Calculated properties

Experimentally, TaC (Fm-3m) has a = 4.456 Å and a density of 14.48 g/cm³ (theoretical (fully dense)). According to DFT-PBEsol, rock-salt TaC (Fm-3m, #225) has a lattice constant a of 4.439 Å, a density of 14.65 g/cm³ and a mean distance to the nearest neighbour of 2.220 Å.

According to DFT-PBEsol, the Mn-Fe-Pt-Zn compound Mn2FePtZn4 (Pmmm, #47) (+1% uniaxial strain along [100]) has a lattice constant a of 2.731 Å, a lattice constant b of 5.328 Å, a lattice constant c of 7.209 Å, a density of 9.853 g/cm³, a mean distance to the nearest neighbour of 2.605 Å and a shortest distance from Pt to its first shell of neighbours of 2.659 Å.

Experimentally, Ag2O (P-3m1) has a = 3.072, c = 4.941 Å (anti-CdI2 type, high-temperature/high-pressure form). Experimentally, Ag2O (cubic, Pn-3m) has a density of 7.22 g/cm³ (298 K). At the DFT-PBE level, hexagonal Ag2O (P-3m1) shows a lattice constant a of 3.199 Å, a lattice constant c of 4.988 Å, a density of 8.706 g/cm³, a mean distance to the nearest neighbour of 2.342 Å, a shortest distance from Ag to its first shell of neighbours of 2.342 Å and a longest distance from Ag to its first shell of neighbours of 2.342 Å.

According to DFT-PBE, Co3Ni2Si10 (C2/m) (+2% uniaxial strain along [010]) has a lattice constant a of 12.58 Å, a lattice constant b of 3.875 Å, a lattice constant c of 9.282 Å, a density of 4.876 g/cm³, a mean distance to the nearest neighbour of 2.312 Å and a shortest distance from Si to its first shell of neighbours of 2.293 Å.

According to DFT (LDA), LaNdH6 (lanthanum neodymium hydride) (R-3m, #166) (+1.5% biaxial strain in the (0001) plane) has a lattice constant a of 3.846 Å, a lattice constant c of 18.49 Å, a density of 6.080 g/cm³, a mean distance to the nearest neighbour of 2.272 Å, a shortest distance from La to its first shell of neighbours of 2.361 Å and a longest distance from La to its first shell of neighbours of 2.368 Å.

According to PBE+U, LiEu2Si3 (C2/m) has a lattice constant a of 15.47 Å, a lattice constant b of 4.618 Å, a lattice constant c of 7.832 Å and a β of the conventional cell of 104.4 °.

According to PBE+U, Gd2CdP2 (gadolinium cadmium phosphide) (Cmc21, #36) has a lattice constant a of 3.990 Å, a lattice constant b of 17.96 Å and a lattice constant c of 6.380 Å.

According to DFT-PBEsol, InGa2PBi2 (I-4m2) (+3% biaxial strain in the (001) plane) has a lattice constant a of 4.450 Å, a lattice constant c of 18.17 Å, a density of 6.492 g/cm³, a mean distance to the nearest neighbour of 2.643 Å, a shortest distance from P to its first shell of neighbours of 2.518 Å and a longest distance from P to its first shell of neighbours of 2.518 Å.

According to DFT-PBEsol, LaPrCl6 (P-6) (+0.8% biaxial strain in the (0001) plane) has a lattice constant a of 7.464 Å, a lattice constant c of 4.222 Å, a density of 4.015 g/cm³, a mean distance to the nearest neighbour of 2.882 Å, a shortest distance from Pr to its first shell of neighbours of 2.867 Å and a longest distance from Pr to its first shell of neighbours of 2.932 Å.

When unstrained Fe2InO4 ((1,1)-type, R-3m) is measured, a = 3.33 Å. According to DFT-PBEsol, Fe2InO4 (iron indium oxide) (R-3m, #166) (+1.5% biaxial strain in the (0001) plane) has a lattice constant a of 3.418 Å, a lattice constant c of 24.90 Å, a density of 5.743 g/cm³, a mean distance to the nearest neighbour of 2.013 Å, a shortest distance from Fe to its first shell of neighbours of 1.977 Å and a longest distance from Fe to its first shell of neighbours of 2.147 Å.

According to DFT-PBE, an ultrathin sheet of InI (indium iodide) has a lattice constant a of 4.941 Å, a mean distance to the nearest neighbour of 3.239 Å and a height between the outermost atoms of 3.444 Å.

At the DFT-PBEsol level, ordered GaP0.5As0.25Sb0.25 (I-4, #82) (+0.8% biaxial strain in the (110) plane) shows a lattice constant a of 5.674 Å, a lattice constant c of 11.36 Å, a density of 4.881 g/cm³, a mean distance to the nearest neighbour of 2.413 Å, a shortest distance from As to its first shell of neighbours of 2.476 Å and a longest distance from As to its first shell of neighbours of 2.486 Å.

At the DFT (r2SCAN) level, Hf2NbTi2C5 (Imm2) shows a lattice constant a of 3.174 Å, a lattice constant b of 4.496 Å, a lattice constant c of 15.86 Å, a density of 8.890 g/cm³, a mean distance to the nearest neighbour of 2.215 Å and a shortest distance from C to its first shell of neighbours of 2.175 Å.

Measurements on unstrained YB2 (AlB2 type, P6/mmm) find a = 3.298 Å and a density of 5.07 g/cm³ (calculated from lattice constants, X-ray density). At the DFT-PBE level, AlB2-type YB2 (+1% biaxial strain in the (0001) plane) shows a lattice constant a of 3.329 Å, a lattice constant c of 3.838 Å, a density of 4.984 g/cm³, a mean distance to the nearest neighbour of 2.187 Å, a shortest distance from B to its first shell of neighbours of 1.922 Å and a longest distance from B to its first shell of neighbours of 1.922 Å.

According to DFT-PBE, Mo3RuNi2Si3 (molybdenum ruthenium nickel silicide) (P3m1, #156) has a lattice constant a of 3.955 Å, a lattice constant c of 10.11 Å, a density of 7.165 g/cm³, a mean distance to the nearest neighbour of 2.403 Å, a shortest distance from Ru to its first shell of neighbours of 2.431 Å and a longest distance from Ru to its first shell of neighbours of 2.570 Å.

At the DFT-PBE level, Ga2NAs (P3m1) shows a lattice constant a of 3.629 Å, a lattice constant c of 6.099 Å, a density of 5.451 g/cm³, a mean distance to the nearest neighbour of 2.118 Å, a shortest distance from As to its first shell of neighbours of 2.371 Å and a longest distance from As to its first shell of neighbours of 2.499 Å.